Simulation summary

VMoSe3S in P3m1, #156 was studied in PBE+D3(BJ), where its average volume per atom equals 18.8 Å³ per atom.